transition-state theory with Eckart tunneling on ωB97M-V//ωB97X-D3(BJ) predicts that the gas-phase oxidative addition IrH(CO)3 + SiH2Cl2 → IrH(SiH2Cl)Cl(CO)3 (remark: this method missed its lab check on rates; may be far slower at low pressure) has a log10 rate constant (cm3 molecule-1 s-1, 100 °C, high-P limit) of -23.1, a log10 rate constant (cm3 molecule-1 s-1, 200 °C, high-P limit) of -21.5, a log10 rate constant (cm3 molecule-1 s-1, 300 °C, high-P limit) of -20.5 and a log10 rate constant (cm3 molecule-1 s-1, 400 °C, high-P limit) of -19.7.